Calculated properties

| Compound | Symmetry | Case | Functional | Remark | Quadrupole coupling eQVzz/h of ¹¹⁵In [MHz] | Net spin on the atom (in its Voronoi cell) [electrons] |
|---|---|---|---|---|---|---|
| InGaZnO4 | P2/m, monoclinic | vacancy on the Ga sublattice adjacent to an interstitial H atom, Ga and Zn ordered in rows, charge -1, spin 1/2, about C1 symmetry, nucleus: In with 6 O at 2.12 to 2.26 Å, 4.76 Å from the atom with the most spin | DD-PBE0 on HSE06 geometries | this charge is never the stable one | 185 | 0.000 |